r²SCAN+rVV10 gives monoclinic ZrO₂ (P21/c) alloyed with Ce at 12.5% of the metal sites (clamped to the polar phase's (111) plane at +2% biaxial strain, in its own lowest orientation, one quasi-random Zr28Ce4O64 cell) a mean in-plane stress (tensile positive) of -1.1 GPa.
r²SCAN+rVV10 gives Pca2₁ Hf₀.₅Zr₀.₅O₂ with 3.12% Sr on cation sites, compensated by vacancies on 1.56% of O sites ((001) film at 0% biaxial strain, one quasi-random Zr16Hf15SrO63 cell) a mean in-plane stress (tensile positive) of 0.0 GPa.
r²SCAN+rVV10 predicts that La-substituted m-phase ZrO₂ (P21/c) with a La cation fraction of 6.25% and a compensating O-vacancy fraction of 1.56% (clamped to the polar phase's (001) plane at +3% biaxial strain, in its own lowest orientation, one quasi-random Zr30La2O63 cell) has a mean in-plane stress (tensile positive) of 3.2 GPa.